| Formula | Space group | Case | Functional | Remark | Result |
|---|---|---|---|---|---|
| the gas-phase dissociative ionization e⁻ + SnH2(PH3) → SnH(PH3)⁺ + H + 2 e⁻ | - | - | CCSD(T)//ωB97X-D3(BJ) | not checked against measurements | thermodynamic threshold energy at 0 K 9.09 eV |
| SiH2F2 adsorbed on Si-terminated ZrSi2(021) (axes c < a < b) | - | - | detailed balance with unit sticking on optB88-vdW//rev-vdW-DF2 | the same calculation in rev-vdW-DF2 missed its lab check on binding energies | log10 k_des(200 °C) in s⁻¹ 12.6; log10 k_des(300 °C) in s⁻¹ 13.1; log10 k_des(400 °C) in s⁻¹ 13.4 |
| single-atom Zn adsorbate on the Mo(110) facet | - | - | r²SCAN+rVV10//rev-vdW-DF2 | the same calculation in rev-vdW-DF2 missed its lab check | surface binding energy of the adsorbate, Eb (negative if bound) -1.90 eV; formation energy against Zn(s) -0.22 eV |
| aniline adsorbed on bare TiN(111), ending in Ti | - | 1.08 intact molecules per nm² | rev-vdW-DF2 | the same calculation in r2SCAN+rVV10 missed its lab check; may include a change of the slab's magnetic state | adsorption energy, negative when adsorption is favourable -4.27 eV |
| F on O's site in amorphous In-Ga-Zn oxide (In:Ga:Zn = 2:1:3) | - | charge +1, as a fluoride ion, with F bonded to Zn at 2.05 Å, In at 2.13 Å, In at 2.26 Å | r²SCAN | a learned potential made the glass | harmonic frequency of the defect's highest localized mode with the host clamped 411 1/cm; q_Bader of that F -0.79 e |
| amorphous InGaZnO4 of low density (5.24 g/cm³) | - | O atom (bonded to 2 In and 1 Ga; 3.60 Å from the defect) at an O vacancy (charge 0; the missing O was bonded to 1 In, 1 Ga and 1 Zn; nearest metals Ga at 1.5 Å, In at 1.9 Å, Zn at 3.0 Å, Zn at 3.4 Å and Zn at 3.7 Å) | LAK on r²SCAN geometries | such values missed their lab check; a learned potential made the glass | NQCC C_Q for ¹⁷O 4.20 MHz |
| second intermediate in the aqueous cleavage of the Ge-O bond of Ge(OH)2F-OGe(OH)3 (a cluster model of GeO2) by F⁻ | - | 3 further explicit waters, etchant at 1 mol/L, associative path; at this point: adduct | B3LYP-D4/C-PCM | - | germanium–oxygen separation along the bond to the leaving group 1.856 Å |
| non-crystalline In–Ga–Zn oxide with [In]:[Ga]:[Zn] = 1:3:2 | - | O atom (neighbours Ga at 1.94 Å (which has 4 O), Ga at 1.94 Å (4 O), Zn at 2.11 Å (4 O), In at 2.24 Å (5 O); 3.72 Å from the defect) at an O vacancy (charge +2; the missing O was bonded to 2 In, 1 Ga and 1 Zn; nearest metals Ga at 2.1 Å, In at 2.3 Å, Zn at 2.5 Å, In at 2.7 Å and Ga at 3.6 Å) | r²SCAN | not checked against measurements; a learned potential made the glass; includes a lasting rearrangement of the glass; without the cell's charged background, about 0.2 eV higher per unit of positive charge; with the core hole its sign may differ | initial-state ΔBE(O 1s) vs. the O mean in the defect-free film 0.88 eV; initial-state O 1s core-level binding energy shift relative to the same atom in the defect-free structure 0.98 eV |
| H-capped silicon (100)-(2×1) surface, one H on each atom of the dimers | - | reaction pyridine → C5H5N* (in which the surface's Si-Si bond parts), 1.18 nm² supercell | r²SCAN+rVV10 | not checked against measurements | ΔE_rxn (separated reactants → adsorbed products) -0.10 eV |
| β-Si₃N₄ | - | Ge replacing N, on N bonded to 3 Si at 1.74 Å on average, magnetization 1 μB per cell at charge -2 and 0 μB per cell at charge -3 | r²SCAN | it has rearranged away from the named sites; one charge is never the lowest (negative U); such barriers missed their lab check, and real ones can be far lower | ΔEb for electron capture, q = -2 (classical, from potential energy curves along the configuration coordinate) 0.20 eV; nonradiative electron capture barrier in the Marcus approximation, charge state -2 before capture 0.19 eV; Eb (Marcus), hole capture, q = -3 1.45 eV |
| pseudomorphic V on monolayer MoS2 | - | - | GGA-PBEsol | the same calculation in r2SCAN+rVV10 missed its lab check on wetting; the program warned about an electronic state | first-layer binding energy per atom with respect to isolated gas-phase atoms (positive if bound) 4.50 eV |
| gaseous RhO(acac)(CO) | - | acac: acetylacetonate | PBE0-D3(BJ)//ωB97X-D3(BJ) | the singlet is spin-contaminated, so the true gap may be twice this | relative energy of the singlet (triplet taken as zero) 29.8 kJ mol⁻¹ |
| bare Ru(0001) | - | reaction [C5H14NSi]* + CoCp(CO)2 → C5H5* + [C5H14NSi]Co(CO)2* (CoCp(CO)2 = dicarbonyl(cyclopentadienyl)cobalt) at a full inhibitor layer of (dimethylamino)trimethylsilane (bound by SiMe3(NMe2) → SiC5H14N* + ½ H2; 1.9 per nm²), 1.57 nm² cell, gas at 10 Pa | transition-state theory on optB88-vdW//r²SCAN+rVV10 | not checked against measurements; from a constrained structure, not a true saddle; with estimated vibrations | log10[k(250 °C)/s⁻¹] for the adsorbed precursor state reacting -10.3 |
| the reaction CH3C(CH)N* → CH3C(C)N* + H* on Co(0001) | - | - | rev-vdW-DF2 | this method missed its lab check | Ea from the adsorbed reactant 0.63 eV |
| F⁻-mediated splitting of Si(OSiH₃)₂(OH)-OH (SiO₂ model cluster) at its Si–O bond under aqueous conditions | - | with 3 extra explicit water molecules and 1 M etchant, via an associative route | ωB97M-V/SMD//B3LYP-D4 | this method missed its lab check | relative Gibbs energy of the pre-reactive complex (25 °C, separated reactants as zero) 18.7 kJ mol⁻¹; ΔG of TS1 for Si-F bond formation at 25 °C with respect to the separate reactants 34.8 kJ mol⁻¹; G(adduct intermediate) − G(separated reactants) at 25 °C 25.4 kJ mol⁻¹; G(TS2) − ΣG(isolated reactants) for Si–O bond breaking with 2 H transfers at 25 °C 87.6 kJ mol⁻¹; G_rel of the product complex (25 °C, reference: infinitely separated reactants) 25.6 kJ mol⁻¹ |
| surface reaction Si₃H₈(ad) → SiH₃SiH₂SiH₂(ad) + H(ad) on the Si termination of C54-TiSi₂(111) in the presence of 10.3 preadsorbed Cl atoms per nm² | - | surface cell area 1.36 nm² | harmonic transition-state theory on RPBE//rev-vdW-DF2 | the surface itself rearranges; the layer rearranges into a lower form than its reference; an adsorbed state may be short-lived; it may split as it lands; the layer has a lower arrangement that the search missed; counts from the reactant's rearranged layer; the top may be too high, as its layer is in a higher form than the reactant's; may include a further rebuilding of the surface; the reactant is unbound in this method, so this means little | log10(k1/s⁻¹), forward step, T = 200 °C -18.7; log10(k1/s⁻¹), forward step, T = 300 °C -13.3; log10(k1/s⁻¹), forward step, T = 400 °C -9.6 |
| clean Si(001)-(2×1) surface | - | reaction AsH3(g) → AsH2* + H* (dissociative adsorption; AsH2 goes to the Si atom and H to the Ge atom) at the two atoms of one dimer (bare Si and bare Ge), 2.36 nm² surface cell | transition-state theory on r²SCAN+rVV10 | this method missed its lab check on barriers | log10 r (r in s⁻¹ per free site), from the gas phase at 1 Torr and 400 °C 4.7; log10 r (r in s⁻¹ per free site), from the gas phase at 1 Torr and 600 °C 4.2; log10 r (r in s⁻¹ per free site), from the gas phase at 1 Torr and 800 °C 3.9; log10 r (r in s⁻¹ per free site), from the gas phase at 1 Torr and 1000 °C 3.8; base-10 logarithm of the rate constant (s⁻¹) at 400 °C, with the adsorbed state as the initial state 7.8; base-10 logarithm of the rate constant (s⁻¹) at 600 °C, with the adsorbed state as the initial state 8.9 |
| NiSi | Pnma | MnP-type structure, axes b < a < c, in shear on (010) along [001], other stresses relaxed | r²SCAN | - | strain along the plane normal under 1.4% shear 0.0 %; strain along the plane normal under 3.5% shear 0.2 %; strain along the plane normal under 7% shear 0.7 %; strain along the plane normal under 8.8% shear 1.0 %; strain along the plane normal under 10.5% shear 1.3 %; strain along the plane normal under 11.2% shear 1.4 % |
| HfZrO₄ | P2₁ | interstitial Mg atom, chemically ordered alloy | HSE06 | a further charge may be stable; a lower state may be missing; this method missed its lab check | max. stable charge state q 2 e; lowest stable charge state 0.00 e |
| clean Pt(111) vs. amorphous SiO₂ with 4.1 OH/nm² | - | initial uptake of (1-ethyl-1,4-cyclohexadiene)(ethylbenzene)ruthenium with no inhibitor, precursor supplied at 10 Pa | transition-state theory on r²SCAN+rVV10 (no better than guessing on published processes) | this method missed its lab check on sticking probabilities; first steps on ideal surfaces, not a film's selectivity; one patch of a glass that a learned potential made; the limits are for a further step that takes 1 s or no time; the reference surface relaxed to a lower form; the slab has a lower form; this approach missed its lab check on selectivity; uptake on Pt(111) may be too high; uptake on SiO2 is rough | log10 uptake-rate ratio, Pt(111) over SiO₂, at 150 °C (lower bound) 0.0; log10 uptake-rate ratio, Pt(111) over SiO₂, at 250 °C (lower bound) 0.2; log10 uptake-rate ratio, Pt(111) over SiO₂, at 350 °C (lower bound) 0.9; upper bound for the uptake rate on Pt(111) relative to that on SiO₂, as log10, at 150 °C 4.4; upper bound for the uptake rate on Pt(111) relative to that on SiO₂, as log10, at 250 °C 7.4; upper bound for the uptake rate on Pt(111) relative to that on SiO₂, as log10, at 350 °C 8.5 |
| bare anatase TiO₂(101) | - | etch step *Ti + *OH + HF(g) → *Ti-F + H2O(g) (HF turning OH into H2O; once the site has reacted with 1 HF), 1.16 nm² surface cell | rev-vdW-DF2//r²SCAN+rVV10 | not checked against measurements; other bonds change too | reaction energy ΔE = E(separated products) − E(separated reactants), best site found -0.26 eV |
| excess Sr atom in non-crystalline Si₃N₄ | - | averaged over the lowest-energy site in each cell | r²SCAN+rVV10 on r²SCAN geometries | not checked against measurements; a learned potential made the glass; the guest binds to a flaw of the glass in some cells; a charge between them is left out, as it didn't stay on the guest | charge-state transition level (0/2+) referenced to the VBM 1.42 eV |
| aqueous cleavage of the Si-O bond of Si(OH)2(O⁻)-OSiH3 (a cluster model of SiO2 in an alkali) by acid hydrolysis with H3O⁺ | - | with 3 extra explicit water molecules and 1 M etchant, via an associative route | LC-ωPBE-D3(BJ)/SMD//B3LYP-D4 | this method missed its lab check | relative Gibbs energy of the pre-reactive complex (25 °C, separated reactants as zero) -62.2 kJ mol⁻¹; ΔG of TS1 for Si-O bond formation at 25 °C with respect to the separate reactants -16.0 kJ mol⁻¹; ΔG(INT1, adduct) at 25 °C relative to separated reactants -18.6 kJ mol⁻¹; G_rel of intermediate 2 (adduct, 25 °C, reference: reactants at infinite separation) 8.7 kJ mol⁻¹; G_rel of the product complex (25 °C, reference: infinitely separated reactants) -47.8 kJ mol⁻¹ |
| interstitial C near the interface of SiO2 on the polar faces of 4H-SiC | - | 2.1 Å into the amorphous SiO2 from interface 1, the Si face, (0001), of 4H-SiC against SiO2, bonded to 1 O at charge +2, bonded to 1 H + 1 O + 1 Si at charge -1 | HSE06 | one site in one model; the defect moves or rebonds away from this site; its depth differs with its charge | spin-only total magnetic moment of the supercell, charge state +2 0.00 μ_B; nearest-neighbor distance of the C atom, to O, charge state +2 1.122 Å; IAO-based partial atomic charge on C at total charge +2 0.21 e |